Calculated properties

TASK on r²SCAN geometries gives In2O3 (Ia-3) with Sb on 3.12% of the In sites (9.5×10²⁰ cm⁻³) (periodic array of neutral dopants, site beside 6 O, at the undoped r2SCAN lattice, site symmetry -3, no spin-orbit coupling) (remark: not checked against measurements; another form is close in energy, and other methods may prefer it; its carriers just fill a band of the ordered array, and might be free in a random alloy) a dopant-induced VB edge shift (host-core reference) of -0.059 eV, a Bloch character retained by the valence band edge of 94 %, an atom-projected weight of Sb at the valence band edge E_V of 0.1 %, a CBM energy of the doped crystal relative to the pristine CBM, after alignment at the host cores of -0.299 eV, a CBM spectral weight of 92 % and a Sb contribution to the conduction band minimum of 6.7 %.
DFT-HSE06 predicts that a lattice vacancy next to substitutional Ge in C (carbon) (Fd3̄m) (net spin 1 μB at charge +1 and 2 μB at charge 0) (remark: such energies were too low in their lab check) has an E_em for electron capture at q = +1 (vertical, if radiative) of 4.85 eV, a vertical optical transition energy for electron ionization at q = 0 of 4.98 eV, a vertical emission energy for radiative capture of a hole by the defect in charge state 0 of 0.31 eV and an E_abs for hole photoemission to the valence band from q = +1 (vertical) of 0.44 eV.
DFT-r2SCAN predicts that an O atom (bonded to 3 In and 1 Zn; 2.89 Å from the defect) at interstitial H (charge -1; as H on metal; nearest metals Zn at 1.8 Å, In at 2.0 Å, In at 2.4 Å, Ga at 2.7 Å and Ga at 2.7 Å) in amorphous InGaZnO₄ cooled from the melt at 3 K/ps (remark: such values missed their lab check; a learned potential made the glass; usually not the lowest form at this charge) has a ¹⁷O quadrupolar coupling constant C_Q of -2.23 MHz and a quadrupole asymmetry parameter η of 0.36.
DFT-r2SCAN gives Ce:Hf₀.₅Zr₀.₅O₂ in the non-polar Pbcn phase, 6.25% Ce on cation sites (stress-free, one quasi-random Hf15Zr15Ce2O64 cell) a shortest lattice parameter of the pseudocubic cell of 4.986 Å, an intermediate-length cell edge in the pseudocubic setting of 5.242 Å and a longest edge of the pseudocubic cell of 5.727 Å.
r²SCAN+rVV10 predicts that a gain peak (mostly the Sb-H stretch of SbH2 bonded to Si; the higher in wavenumber of 2 such) in the infrared difference spectrum (after less before, reacting groups only, field normal to the surface, 20 cm-1 line width) of the step SbH3(g) → SbH2* + H* (at the two atoms of one dimer (bare Si and bare Si)) on (2×1) reconstruction of clean Si(001) (2.4 nm² cell) (remark: the product may have lower forms) has a harmonic normal-mode frequency of 1914 cm⁻¹.
r²SCAN+rVV10 predicts that Be-substituted m-phase ZrO₂ (P21/c) with a Be cation fraction of 6.25% and a compensating O-vacancy fraction of 3.12% (stress-free, one quasi-random Zr30Be2O62 cell) (remark: not checked against measurements) has an orientationally averaged ε_∞ of 4.69.
transition-state theory on HSE06-D3(BJ)//r²SCAN+rVV10 predicts that the reaction O-H* + Hf(NMe2)4 → O-Hf(NMe2)3* + HNMe2 (Hf(NMe2)4 = tetrakis(dimethylamido)hafnium) on amorphous TiO₂ film surface with an areal OH density of 4.1/nm² (1.46 nm² cell, gas at 10 Pa) (remark: r2SCAN+rVV10 missed its lab check on sticking probabilities; one patch of a glass that a learned potential made) has a decadic logarithm of the reverse reaction rate constant, k in s⁻¹, at 250 °C of 3.1 and a log10 of the reaction probability per impingement at T = 250 °C of 0.0.
transition-state theory on r²SCAN+rVV10 predicts that the reaction C5HF6O2* + H2O → Hhfac + OH* at a full inhibitor layer of hexafluoroacetylacetone (enol) (bound by Hhfac + NH2* → C5HO2F6* + NH3; 1.7 per nm²) on amorphous Si3N4 with 4.3 NH2 and 4.3 NH per nm² (1.16 nm² cell, gas at 10 Pa) (remark: this method missed its lab check on layers' densities and losses; its edge-sharing tetrahedra may be unusually reactive; one patch of a glass that a learned potential made; the slab has a lower form) has an Arrhenius activation energy at 250 °C, relative to the adsorbed state of 1.10 eV, a log10(ν / s⁻¹) of the reaction out of the adsorbed state at 250 °C of 10.4, a common logarithm of the forward reaction rate coefficient (per second, from the adsorbed state) at 250 °C of -0.1, a decadic logarithm of the reverse reaction rate constant, k in s⁻¹, at 250 °C of -2.8, an Arrhenius desorption energy E_des of the gaseous product, T = 250 °C of 0.78 eV and a log10 of the pre-exponential factor for product desorption in s⁻¹ at 250 °C of 17.2.
DFT-r2SCAN predicts that an H atom (neighbours In at 1.95 Å (which has 5 O), In at 1.96 Å (5 O); nearest O at 2.60 and 2.77 Å) at an O vacancy holding one H (charge +1; as H on metal; the missing O was bonded to 3 In and 1 Ga; nearest metals In at 2.2 Å, In at 2.3 Å, Zn at 2.8 Å, In at 2.8 Å and Ga at 3.3 Å) in amorphous In-Ga-Zn oxide (In:Ga:Zn = 4:1:1) (remark: such values missed their lab check, which had only other elements; a learned potential made the glass) has a ²H quadrupole coupling constant C_Q of 0.033 MHz and a quadrupole asymmetry parameter η of 0.80.
ωB97M-V//ωB97X-D3(BJ) gives the gas-phase dissociative ionization e⁻ + pyrrolidine → NC4H8⁺ (rearranged) + H + 2 e⁻ a thermodynamic energy threshold E_thr at 0 K of 9.02 eV.
ωB97M-V//ωB97X-D3(BJ) gives the gas-phase dissociative ionization e⁻ + Sn(O2CH) → Sn⁺ + O2CH + 2 e⁻ (remark: not checked against measurements) a thermodynamic energy threshold E_thr at 0 K of 11.19 eV.
ωB97M-V/SMD//B3LYP-D4 gives the fifth transition state in the aqueous cleavage of the Hf-O bond of Hf(OH)3-OZr(OH)3 (a cluster model of doped or mixed HfO2) by H2O2 (keeping its O-O bond) (3 further explicit waters, etchant at 1 mol/L, a path on which the metal first binds the new group; at this point: Hf-O breaks) a Wiberg bond index of the Hf–O bond to the leaving group of 0.09, a net atomic charge of the hafnium centre from intrinsic atomic orbitals of 1.73 e and an intrinsic atomic orbital (IAO) charge of the departing oxygen of -0.71 e.
LAK on r²SCAN geometries gives a Ga atom (neighbours O at 1.83, 1.88 and 1.90 Å; H at 1.84 Å; nearest metal Ga at 2.75 Å; 1.64 Å from the defect) at an O vacancy holding one H (charge 0; as H on metal; the missing O was bonded to 3 Ga; nearest metals Ga at 1.6 Å, Ga at 1.9 Å, Ga at 2.1 Å, Ga at 3.6 Å and Ga at 3.6 Å) in gallium zinc oxide (amorphous, 2 Ga per 1 Zn) (remark: a learned potential made the glass; this form is never the stable one in HSE06) an atomic s spin population ρ_s in the PAW sphere of 0.049 electrons, a p-projected spin density integrated over the atomic PAW sphere of 0.051 electrons and a spin-up minus spin-down d occupation in the atom's PAW sphere of 0.012 electrons.
DFT-r2SCAN predicts that an O vacancy next to a substitutional N impurity at the O site in hafnon (hafnium(IV) silicate) (charge +1) (remark: such values missed their lab check) has an initial-state O 1s BE shift vs. pristine bulk (one atom, 5.7 Å from defect center) of 0.63 eV.
r²SCAN+rVV10 predicts that a gain peak (mostly the free N-H stretch of weakly hydrogen-bonded NH2 bonded to Hf and Si) in the infrared difference spectrum (after less before, reacting groups only, field normal to the surface, 20 cm-1 line width) of the step N-H* + Hf(NEtMe)4 → N-Hf(NEtMe)3* + HNEtMe on α-cristobalite SiO₂(101) at a coverage of 4.9 NH₂ nm⁻² (1.6 nm² cell) (remark: such values missed their lab check in r2SCAN+rVV10; one of several forms of this termination; the product may have lower forms) has a harmonic normal-mode frequency of 3447 cm⁻¹.
B2GP-PLYP-D3(BJ)//ωB97X-D3(BJ) predicts that gaseous MnI(CO)3 (name: tricarbonyliodomanganese) (remark: not checked against measurements; spin-contaminated; probably a little low, as the bonds to iodine come out too short) has a VDE (anion) of 1.82 eV.